## monoclinic Ba3 Ge2 N2(101) surface [No. 11]
r²SCAN+rVV10 results
surface energy: 0.79 J/m²

## tetragonal LuNi4As2 (lutetium nickel arsenide) [No. 136], (210) surface plane, spin polarisation off
r²SCAN results
surface energy: 1.59 J/m²